First-principles data

Q: What does HSE06 with spin–orbit coupling give for SnMgBaSb2 (space group Cmc21)?
A: The intrinsic a-axis conductivity normalised by the relaxation time τ at 300 K is 69 ×10¹⁸ per Ω m s, the intrinsic a-axis conductivity normalised by the relaxation time τ at 600 K is 71 ×10¹⁸ per Ω m s, the intrinsic a-axis conductivity normalised by the relaxation time τ at 900 K is 76 ×10¹⁸ per Ω m s, the intrinsic b-axis conductivity normalised by the relaxation time τ at 300 K is 14 ×10¹⁸ per Ω m s, the intrinsic b-axis conductivity normalised by the relaxation time τ at 600 K is 14 ×10¹⁸ per Ω m s and the intrinsic b-axis conductivity normalised by the relaxation time τ at 900 K is 13 ×10¹⁸ per Ω m s.

Q: What does r2SCAN with spin–orbit coupling give for InSrAs (space group Pnma) (remark: The undoped crystal's own electrons and holes change the coefficient by 10 μV/K or more up to 10²⁰ per cm³ at 300 K, up to 10²⁰ at 600 K and up to 10²⁰ at 900 K, and the second set's often at heavier doping and lower temperature too. Those values, of which some even have their sign reversed, hang on the overlap, and on giving electrons and holes the same relaxation time. r2SCAN can close a real gap. HSE06 gives these bands no gap)?
A: The 300 K conductivity-to-relaxation-time ratio (undoped) is 35 ×10¹⁸ per Ω m s, the 600 K conductivity-to-relaxation-time ratio (undoped) is 40 ×10¹⁸ per Ω m s and the 900 K conductivity-to-relaxation-time ratio (undoped) is 46 ×10¹⁸ per Ω m s.